compound; space group; theory; remark; mixing energy relative to TiF2 and ZrF2 in the R3m structure [meV/atom]
ordered Zr0.25Ti0.75F2; No. 160; r²SCAN+rVV10; doubtful: it includes the strain energy of another functional's geometry; 12.69
ordered Zr0.5Ti0.5F2; No. 6; vdW-DF3-opt2; -; 17.33